{"formula": "hexagonal LiCuSb", "sg": "P63mc", "xc": "PBEsol+D3(BJ)", "density of states within about 0.4 eV of the Fermi level [states/eV per atom]": 0.377}
{"formula": "orthorhombic ordered PdSi0.5Ge0.5", "sg": "Pmc21", "case": "1/1 superlattice", "xc": "rSCAN", "density of states within about 0.4 eV of the Fermi level [states/eV per atom]": 0.253}
{"formula": "hexagonal BaAs2", "sg": "P6/mmm", "xc": "DFT (PBE)", "density of states within about 0.4 eV of the Fermi level [states/eV per atom]": 0.469}
{"formula": "hexagonal ThAg2", "sg": "P6/mmm", "xc": "r²SCAN+D3(BJ)", "density of states within about 0.4 eV of the Fermi level [states/eV per atom]": 0.617}
{"formula": "monoclinic Ta2TiCN2", "sg": "Pm", "xc": "r2SCAN meta-GGA", "density of states within about 0.4 eV of the Fermi level [states/eV per atom]": 0.377}
{"formula": "rhombohedral AuBiNCl", "sg": "R3m", "xc": "vdW-DF-cx", "density of states within about 0.4 eV of the Fermi level [states/eV per atom]": 0.616}
{"formula": "CoNiCu", "sg": "P3m1", "xc": "DFT (PBE)", "density of states within about 0.4 eV of the Fermi level [states/eV per atom]": 1.048, "spin polarisation near the Fermi level [%]": -62.59, "largest spin moment on one atom [μB]": 1.633}
{"formula": "Ti2V2Si3Pd", "sg": "Pmmm", "xc": "DFT (PBEsol)", "density of states within about 0.4 eV of the Fermi level [states/eV per atom]": 0.715}
{"formula": "hexagonal ordered Ti2Al0.5Ga0.5C", "sg": "P-6m2", "case": "1/1 superlattice", "xc": "SCAN", "density of states within about 0.4 eV of the Fermi level [states/eV per atom]": 0.347}
{"formula": "tetragonal CaAlIn", "sg": "P-4m2", "case": "2/2 superlattice", "xc": "r2SCAN meta-GGA", "density of states within about 0.4 eV of the Fermi level [states/eV per atom]": 0.459}
{"formula": "rhombohedral PbSiGe2", "sg": "R3m", "xc": "DFT-LDA", "density of states within about 0.4 eV of the Fermi level [states/eV per atom]": 0.152}
{"formula": "rhombohedral NbSSe", "sg": "R3m", "xc": "rev-vdW-DF2", "density of states within about 0.4 eV of the Fermi level [states/eV per atom]": 0.702}
{"formula": "YIrMg", "sg": "Imma", "xc": "rev-vdW-DF2", "density of states within about 0.4 eV of the Fermi level [states/eV per atom]": 0.587}
{"formula": "trigonal Mg2AuAgZnCd", "sg": "P3m1", "case": "2/2 superlattice", "xc": "PW91", "density of states within about 0.4 eV of the Fermi level [states/eV per atom]": 0.274}
{"formula": "monoclinic HfZr2MoC2N2", "sg": "Pm", "case": "2/2 superlattice", "xc": "SCAN", "density of states within about 0.4 eV of the Fermi level [states/eV per atom]": 0.330}
{"formula": "monoclinic LuScPBi", "sg": "P2/m", "case": "1/1 superlattice", "xc": "DFT (PBE)", "density of states within about 0.4 eV of the Fermi level [states/eV per atom]": 0.397}